Computed values

Mn2CoNi (space group P4/mmm) by MACE-MPA-0 (machine-learned potential) -> formation enthalpy -0.1 eV per atom
GeBi4Te7 (space group P-3m1) by vdW-DF-cx -> average electron effective mass 0.11 m₀ [measured: electron mass 0.27 m_e (298 K, conductivity mass, strongly degenerate n-type, plasma-edge reflectivity)]
B4P2AsSb (space group Cm) by PBEsol -> longitudinal sound speed in the polycrystalline material 8.158 km s⁻¹, polycrystalline transverse sound velocity 5.206 km s⁻¹, θD from the mean sound velocity 715.1 K
ordered Zr0.5Ti0.5GeSi (space group F222), +0.75% biaxial strain parallel to (001) by PBE -> N(E) within ~0.2 eV of EF 0.360 states/eV per atom, strain energy 1.408 meV/atom, ⟨σ∥⟩ (tension positive) 1.974 GPa
HfZr4VN6 (space group Pm) by AM05 (remark: doubtful: it includes the strain energy of another functional's geometry) -> formation enthalpy -1.9 eV per atom
YGe2 (space group P6/mmm) by BLYP -> density of states at the Fermi level 0.524 states/eV per atom, ⟨vF⟩ 6.042 10⁵ m/s
Au3PdSn4 (space group P-3m1) by PBE -> N(E) within ~0.2 eV of EF 0.320 states/eV per atom
CsTiSSe (space group Pmm2) by LDA -> formation enthalpy -1.1 eV per atom